DFT results

We ran HSE06+D3(BJ) on stannic selenide (R-3m) and found that its lowest optical phonon at the zone centre (negative if imaginary) is 112.5 cm⁻¹. When half-Heusler titanium cobalt antimonide (biaxially strained by +0.8% in the (001) plane) is calculated with DFT-PBEsol, the volume is 17 Å³/atom. We ran DFT (r2SCAN) on AlGa3N3Sb (Cm) (biaxially strained by -2.4% in the (001) plane) and found that its volume is 14 Å³/atom. We ran PET-MAD-S 1.6 (machine-learned potential) on SnGaCu (P4/nmm) and found that its elastic constant C44 is 21.47 GPa, its Poisson's ratio (Hill average) is 0.346, its longitudinal speed of sound in a polycrystal is 3.817 km/s, its transverse speed of sound in a polycrystal is 1.851 km/s and its elastic Debye temperature is 231.6 K. We ran DFT-PBEsol on W2SO5 (P4mm) (+1% biaxial strain in the (110) plane) (remark: doubtful: it relaxed to a cell whose proportions differ from the given one's by over 8%; without LO-TO splitting) and found that its top optical phonon is 1028 cm-1. When VFeAg2S4 (Amm2) is calculated with MACE-MPA-0 (machine-learned potential) (remark: not the ground state; doubtful), the elastic Debye temperature is 171.1 K. We ran DFT (r2SCAN) on Mg5SrSb4 (P-3m1) and found that its mean electron mass is 0.34 m_e. When Nb5TiSb2 (P-4m2) is calculated with DFT (r2SCAN), the energy of formation is -0.4 eV/atom. When OsGa3 (P42/mnm) (-1.2% biaxial strain in the (001) plane) is calculated with DFT-PBEsol, the volume is 17 Å³/atom. We ran BEEF-vdW on Sn3CuBa (I4mm) (biaxially strained by -0.5% in the (100) plane) and found that its volume is 28 Å³/atom. We ran hybrid DFT (HSE06) on Be4KSb3 (P4/mmm) and found that its mean electron mass is 0.15 m_e. When Al2InFe3 (P4/mmm) is calculated with PET-OMat-S (machine-learned potential) (remark: without LO-TO splitting), the top optical phonon is 332 cm-1. In experiments on Ni2B (I4/mcm) at ambient pressure, the band gap is 0 eV (metallic, no gap). When dinickel boride (I4/mcm) (P = 3 GPa) is calculated with DFT-PBEsol, the theoretical band gap is 0.0 eV. We ran DFT (LDA) on Be2AsN3 (Cmc21) and found that its mean electron mass is 0.53 m_e. We ran hybrid DFT (HSE06) on Bi3Mg4K (P4/mmm) and found that its theoretical smallest direct gap is 0.919 eV. When BiAgCu (P6_3mc) is calculated with DFT (r2SCAN), the density is 9.947 g/cm³, the mean distance to the nearest neighbour is 2.686 Å, the lattice constant a is 4.361 Å, the lattice constant c is 7.711 Å and the mean distance from the Ag site to its 3 nearest neighbours is 2.656 Å.